Within DFT (PBEsol), aluminium tetraoxycarbide in #36 (+1.5% uniaxial strain along [001]) is found to have a mean electron effective mass of 0.38 m_e.
C₆H₆BrN in #11 (at 1.5 GPa) was studied in r2SCAN+D3(BJ) (remark: doubtful: two programs disagree under rVV10), where its mean electron effective mass equals 3.12 m_e.
Within vdW-DF2, ordered Ba₀.₂₅Sr₀.₇₅O in #65 (remark: doubtful) is found to have a mean electron effective mass of 0.54 m_e.
C7H11NO5 in P-1 (+1% uniaxial strain along [010]) was studied in r2SCAN+D3(BJ) (remark: doubtful), where its mean electron effective mass equals 6.83 m_e.
Within DFT (PBEsol), Be₃Zn₄S₅Se₂ in #160 (+2.25% shear strain between [1-100] and [0001]) is found to have a mean electron effective mass of 0.23 m_e.
MgSnZn₄O₆ in #143 was studied in r2SCAN meta-GGA, where its mean electron effective mass equals 0.45 m_e.
Within r2SCAN meta-GGA, SbVO₄ in #36 (remark: doubtful) is found to have a mean electron effective mass of 2.27 m_e.
Within GAM, Sc2InGa2N5 in P-1 (P-1 order with 56% unlike pairs) (remark: doubtful) is found to have a mean electron effective mass of 0.21 m_e.
BeCdHgSe₃ in #156 was studied in r2SCAN meta-GGA, where its mean electron effective mass equals 0.09 m_e.
Within GLLB-SC, Ba₂MgAs₂ in #72 is found to have a mean electron effective mass of 0.39 m_e.
ScB₂N₃ in #38 was studied in r2SCAN meta-GGA, where its mean electron effective mass equals 0.73 m_e.
HfGa₂F₈ in #12 was studied in MGGAC, where its mean electron effective mass equals 1.12 m_e.
Within r2SCAN meta-GGA, Ba₃GeO₄ in #123 is found to have a mean electron effective mass of 0.32 m_e.
Within PBEsol+D3+SOC, rhombohedral elemental selenium in #148 (at 3 GPa) is found to have a mean electron effective mass of 0.27 m_e.
chalcopyrite CdSiAs2 in I-42d (-0.75% biaxial strain in the (100) plane) was studied in HSE06 hybrid DFT, where its mean electron effective mass equals 0.09 m_e.
Within r2SCAN meta-GGA, ordered Si₀.₅Ge₀.₅S₂ in #82 (-1% biaxial strain in the (100) plane) is found to have a mean electron effective mass of 0.90 m_e.